Computed values

According to r2SCAN+rVV10 with HSE06 band edges, the point defect I_S in 2H-MoS2 (remark: such peaks were too low in GaN; this method missed its lab check on levels) has an emission peak energy for radiative hole capture in charge state 0 of 1.01 eV.

According to r2SCAN with HSE06 band edges, the point defect Re_Ga in ZB GaAs (remark: such peaks were too low in GaN) has a vertical emission energy for radiative electron capture by the +1 state of 0.97 eV.

According to r2SCAN with HSE06 band edges, the point defect Ni_i in ordered PbZr0.5Ti0.5O3 (R3m) (remark: a lower state may be missing; such peaks were too low in GaN) has an emission peak energy for radiative hole capture in charge state +1 of 0.98 eV.

According to r2SCAN with HSE06 band edges, interstitial Al in 4H-SiC (P63mc) (remark: a lower state may be missing; such peaks were too low in GaN) has an emission peak energy for radiative hole capture in charge state +1 of 1.55 eV.

According to r2SCAN with HSE06 band edges, the point defect Ru_i in tetragonal PbTiO3 (remark: a lower state may be missing; such peaks were too low in GaN) has an emission peak energy for radiative hole capture in charge state 0 of 1.14 eV.

At the r2SCAN with HSE06 band edges level, the point defect Ta_i in ceria (CeO2) (Fm-3m) (remark: a lower state may be missing; an unsure finite-size correction; such peaks were too low in GaN) shows an emission peak energy for radiative hole capture in charge state +3 of 1.53 eV.

At the r2SCAN with HSE06 band edges level, the point defect Fe_Zr in baddeleyite (ZrO2) (remark: such peaks were too low in GaN; this method missed its lab check on levels) shows an emission peak energy for radiative hole capture in charge state -2 of 2.98 eV.

At the r2SCAN with HSE06 band edges level, the point defect As_O in paratellurite (TeO2) (remark: such peaks were too low in GaN; this method missed its lab check on levels) shows an emission peak energy for radiative hole capture in charge state -1 of 1.66 eV.

At the r2SCAN with HSE06 band edges level, interstitial Ta in alpha-Ga2O3 (R-3c) (remark: a lower state may be missing; an unsure finite-size correction; such peaks were too low in GaN) shows an emission peak energy for radiative hole capture in charge state +3 of 2.02 eV.

At the r2SCAN with HSE06 band edges level, the point defect Sb_Y in bixbyite Y2O3 (on the 8a site with 6 O neighbours at a mean 2.28 Å) (remark: such peaks were too low in GaN) shows a vertical emission energy for radiative electron capture by the +1 state of 1.72 eV.

According to r2SCAN+rVV10 with HSE06 band edges, the point defect Ti_i in tungstenite (WS2) (P63/mmc) (remark: a lower state may be missing; such peaks were too low in GaN) has an emission peak energy for radiative hole capture in charge state +1 of 0.81 eV.

At the r2SCAN with HSE06 band edges level, the point defect Cu_i in B-Ta2O5 (remark: a lower state may be missing; such peaks were too low in GaN) shows an emission peak energy for radiative hole capture in charge state +1 of 1.31 eV.

According to r2SCAN with HSE06 band edges, the point defect Pt_i in hexagonal La2O3 (P-3m1) (remark: a lower state may be missing; an unsure finite-size correction; such peaks were too low in GaN) has a vertical emission energy for radiative electron capture by the +4 state of 1.89 eV.

At the r2SCAN with HSE06 band edges level, the point defect Co_i in rhombohedral AlF3 (remark: a lower state may be missing; an unsure finite-size correction; such peaks were too low in GaN) shows a vertical emission energy for radiative electron capture by the +2 state of 3.76 eV.

At the r2SCAN+rVV10 with HSE06 band edges level, the point defect Ge_W in 2H-WSe2 (P63/mmc) (remark: such peaks were too low in GaN) shows an emission peak energy for radiative hole capture in charge state -2 of 0.81 eV.

At the r2SCAN with HSE06 band edges + a polaron self-interaction correction level, the point defect Ga_Y in YAG (Y3Al5O12) (Ia-3d) (remark: such peaks were too low in GaN) shows a vertical emission energy for radiative electron capture by the +1 state of 3.51 eV.

According to r2SCAN with HSE06 band edges, the point defect Cu_Al in YAl3N4 (Cm) (an ordered alloy, on the 2a site with 4 N neighbours at a mean 1.96 Å) (remark: such peaks were too low in GaN; this method missed its lab check on levels) has an emission peak energy for radiative hole capture in charge state -2 of 1.56 eV.

At the r2SCAN with HSE06 band edges level, the point defect Si_i in α-quartz GeO2 (P3121) (remark: a lower state may be missing; an unsure finite-size correction; a charge may not be stable; the guest may have taken a host atom's site; such peaks were too low in GaN) shows a vertical emission energy for radiative electron capture by the +3 state of 2.81 eV.

At the r2SCAN+rVV10 with HSE06 band edges level, Sn on Te's site in ZnTe (F-43m) (remark: such peaks were too low in GaN) shows a vertical emission energy for radiative electron capture by the 0 state of 1.12 eV.

According to r2SCAN+rVV10 with HSE06 band edges, the point defect Ni_i in hexagonal CdS (remark: a lower state may be missing; such peaks were too low in GaN) has an emission peak energy for radiative hole capture in charge state 0 of 1.08 eV.

At the r2SCAN with HSE06 band edges + a polaron self-interaction correction level, the point defect K_Si in β-Si3N4 (remark: an unsure finite-size correction; such peaks were too low in GaN) shows a vertical emission energy for radiative electron capture by the -2 state of 1.85 eV.

According to r2SCAN with HSE06 band edges, S on O's site in HfO2 (Pca21) (on the 4a site with 3 Hf + 1 O neighbours at a mean 2.21 Å) (remark: such peaks were too low in GaN) has a vertical emission energy for radiative electron capture by the +2 state of 1.15 eV.

At the r2SCAN+rVV10 with HSE06 band edges level, the point defect Rh_B in hexagonal BN (remark: such peaks were too low in GaN) shows an emission peak energy for radiative hole capture in charge state -1 of 3.19 eV.

At the r2SCAN with HSE06 band edges level, the point defect B_i in Si2ON2 (Cmc21) (remark: a lower state may be missing; such peaks were too low in GaN) shows an emission peak energy for radiative hole capture in charge state -1 of 2.57 eV.

According to r2SCAN with HSE06 band edges, the point defect Zn_Be in wurtzite BeO (remark: such peaks were too low in GaN) has an emission peak energy for radiative hole capture in charge state -2 of 6.51 eV.

At the r2SCAN with HSE06 band edges + a polaron self-interaction correction level, the point defect C_i in rutile (TiO2) (remark: a lower state may be missing; such peaks were too low in GaN) shows an emission peak energy for radiative hole capture in charge state +3 of 2.32 eV.

According to r2SCAN+rVV10 with HSE06 band edges, B on Se's site in cristobalite-like GeSe2 (I-42d) (remark: such peaks were too low in GaN) has an emission peak energy for radiative hole capture in charge state -3 of 1.60 eV.

According to r2SCAN with HSE06 band edges, Pb on Al's site in CuAu-ordered GaAlAs2 (P-4m2) (an ordered alloy) (remark: such peaks were too low in GaN; this method missed its lab check on levels) has an emission peak energy for radiative hole capture in charge state 0 of 1.21 eV.

According to r2SCAN with HSE06 band edges, the point defect W_Ga in ordered Ga0.125Al0.875N (Cm) (an ordered alloy) (remark: such peaks were too low in GaN) has a vertical emission energy for radiative electron capture by the +2 state of 2.29 eV.

At the r2SCAN with HSE06 band edges level, the point defect Zn_i in rhombohedral YOF (remark: a lower state may be missing; such peaks were too low in GaN) shows an emission peak energy for radiative hole capture in charge state 0 of 2.78 eV.

At the r2SCAN with HSE06 band edges level, the point defect Au_Mg in B1 MgO (remark: such peaks were too low in GaN; this method missed its lab check on levels) shows an emission peak energy for radiative hole capture in charge state -1 of 2.39 eV.

According to r2SCAN with HSE06 band edges, the point defect As_i in alpha-CaF2 (remark: a lower state may be missing; such peaks were too low in GaN) has an emission peak energy for radiative hole capture in charge state +1 of 2.07 eV.